Computed values

Formula	Space group	Theory	Result
In5AlN3P3	P3m1	r²SCAN+SOC	enthalpy of formation -0.20 eV atom⁻¹
In2Al2N3Sb	Cm	DFT-r2SCAN	ρ_calc 5.436 g/cc; average nearest-neighbor distance 2.059 angstrom; a-axis length 13.49 angstrom; lattice parameter b 3.408 angstrom; unit cell dimension c 6.548 angstrom; lattice angle β of the conventional cell 114.8 deg